DFT results

tetragonal Ta4N5(100)/tetragonal InGaSb2(001) [zincblende (100)] stack by r2SCAN+rVV10 with HSE06 band edges (remark: this method failed a lab check: a barrier's change between two metals on one substrate) -> electron barrier -0.04 eV, hole barrier 0.15 eV
hexagonal Si3N4(11-20)/tetragonal MgF2(110) interface by r2SCAN+rVV10 with HSE06 band edges -> valence offset (film less substrate) 2.14 eV, conduction offset (film less substrate) -1.70 eV
C2/c Ta6S(001) on P63/mmc Pt2B(0001) by r2SCAN+rVV10 -> work of separation 5.59 J/m², shortest distance across 2.66 Å, contact potential -1.74 eV
Rh/c-BN(110) Schottky contact by r2SCAN -> interface energy 3.83 J/m²
SrGeO3/SrTiO3, coherently strained to (001)-oriented SrTiO3 by a dielectric-dependent hybrid+SOC (remark: this method failed a lab check: barrier for electrons) -> electron barrier from the first layer into the second 1.383 eV
cubic AlP(110)/cubic ZnS(110) interface by HSE06 -> valence offset (film less substrate) 0.80 eV
Fm-3m LaP(100) on Pm-3m CsBr(100) by r2SCAN+rVV10 -> work of separation 0.38 J/m², shortest distance across 3.06 Å, interface dipole -0.14 eV
I41/amd TiO2(112) on monolayer MoS2 by r2SCAN+rVV10 (remark: an idealized interface; this method failed its lab check) -> inverse interface capacitance with frozen ions 14.3 m²/F, added equivalent oxide thickness with frozen ions 4.9 Å
largely disordered Hf3Pt/a-HfO2, with 4.5 O/nm² at the interface by r2SCAN with HSE06 band edges (remark: a learned potential made the glass; doubtful) -> hole barrier 4.546 eV
crystalline Zr3NbC4/a-HfO2 by r2SCAN (remark: a learned potential made the glass) -> work function of the parted electrode 3.352 eV, unrelaxed work of separation 1.717 J/m²
F_i at the Ge/Si(001) heterointerface, incorporated dose: 0.84x10^14 at/cm2 by r2SCAN -> segregation energy (from the interior of Si) -0.30 eV, segregation energy (from the interior of Ge) -0.04 eV
InxAl1−xAs (x = 0.5)/In0.6875Al0.3125As0.375P0.625, coherently strained to (001)-oriented In0.75Al0.25P by HSE06+SOC -> electron barrier from the first layer into the second 0.002 eV, hole barrier from the first layer into the second 0.181 eV, computed first layer's gap 1.485 eV, computed second layer's gap 1.669 eV
cubic Co2MnSi(111) grown on orthorhombic AgCuS(100) by r2SCAN+rVV10 -> shortest distance across 2.25 Å, interface dipole -0.85 eV
a-Ga0.9La0.1O1.29N0.14/4H-SiC heterojunction by r2SCAN with hybrid band edges (remark: a learned potential made the glass; this method failed a lab check: barrier for electrons) -> electron barrier -0.795 eV
O_i at the NiSi(212)/Si(001) interface, incorporated dose: 1.69x10^14 at/cm2 by r2SCAN (remark: another sort of site lies lower; an idealized interface; this method failed its lab check) -> electron barrier 0.53 eV, hole barrier 0.25 eV
tetragonal Ni3P(101) grown on orthorhombic Si2N2O(010) by r2SCAN+rVV10 -> shortest distance across 1.85 Å, interface dipole -0.65 eV
Pt(001) coating on Li2O(110) by r2SCAN+rVV10 -> spacing 2.10 Å
Tl/GaN(000-1) Schottky contact by r2SCAN -> interface energy 1.61 J/m²
Na/AlGaN2(10-10) Schottky contact by r2SCAN -> interface energy 1.30 J/m²
Pbam Ru5Si3(010) on Fm-3m CaF2(110) by r2SCAN+rVV10 with HSE06 band edges (remark: this method failed a lab check: a barrier's change between two metals on one substrate) -> electron barrier 3.50 eV, hole barrier 5.99 eV
Nb4N5 on c-BN(110) by r2SCAN with HSE06 band edges (remark: this method failed its lab check) -> electron barrier 2.89 eV, hole barrier 2.89 eV
trigonal Ag2F(01-11) grown on rhombohedral RbNdS2(10-14) by r2SCAN+rVV10 -> shortest distance across 2.31 Å, interface dipole 1.08 eV
trigonal CdAs2O6(10-10)/eulytine-type Bi4Ge3O12(100) interface by r2SCAN+rVV10 with HSE06 band edges -> valence offset (film less substrate) -1.29 eV
cubic YB6(111) grown on hexagonal Nb2AlC(0001) by r2SCAN+rVV10 -> work of separation 3.68 J/m², shortest distance across 2.22 Å, contact potential -0.40 eV